First-principles data

We ran r2SCAN on B_{C}-Be_{Si} in 4H-silicon carbide (4H structure, net charge -1, at the C position with 4 Si atoms 1.89 Å away and the Si position with 4 C atoms 1.89 to 1.90 Å away) (remark: such values missed their lab check; the frozen core may make Si's shifts 10 to 20% too large) and found that its initial-state Si 2p core-level binding-energy shift relative to the perfect crystal, averaged over 3 atoms 2.5 Å from the defect center is -0.89 eV, its initial-state Si 2p core-level binding-energy shift relative to the perfect crystal, averaged over 2 atoms 3.2 Å from the defect center is -0.52 eV, its initial-state Si 2p core-level binding-energy shift relative to the perfect crystal, averaged over 2 atoms 3.6 Å from the defect center is -0.48 eV and its initial-state Si 2p core-level binding-energy shift relative to the perfect crystal, averaged over 2 atoms 3.8 Å from the defect center is -0.40 eV.